- HNMe2 adsorbed on bare ZrN(100), coverage 0.73 per nm², intact: rev-vdW-DF2 shortest bond from adsorbate N to surface Zr 2.49 Å